crystal & theory & remark & activation entropy at 298 K and 1 bar relative to the separated reactants on the singlet surface [J/(mol K)] & zero-point energy correction to the activation enthalpy from separated reactants (singlet pathway) [kJ mol⁻¹] \\
\hline
protolytic elimination of CH4 from TaH2(CH3)Cl2 + H2 to form TaH3Cl2 in the gas phase & ωB97X-D3(BJ) & - & -123.1 & 18.1 \\
the gas-phase protolysis GeCl3NH2 + NH3 → GeCl2(NH2)2 + HCl & ωB97X-D3(BJ) & - & -162.9 & 5.3 \\
gas-phase oxidative addition RhCp + H2S → RhHCp(SH) & ωB97X-D3(BJ) & spin-contaminated & -132.2 & 2.6 \\
SiH(OCH3)3 + BH3 → SiH2(OCH3)2 + BH2OCH3 (gas-phase ligand exchange) & ωB97X-D3(BJ) & - & -180.5 & 18.4 \\